Computed values

Q: What does GGA-PBEsol give for a Ti substitutional on C in 4H-SiC (4H, h-site C, charge +1, 1 unpaired electron, Ti relaxed away from the site, interstitial-plus-vacancy-like) (remark: from a small supercell, whose images affect the defect strongly)?
A: The smallest eigenvalue of the on-site force-constant matrix of Ti is 19.0 eV/Å², the on-site force constant of Ti along the intermediate principal axis is 28.7 eV/Å² and the Ti self-force constant along the stiffest principal axis is 28.8 eV/Å².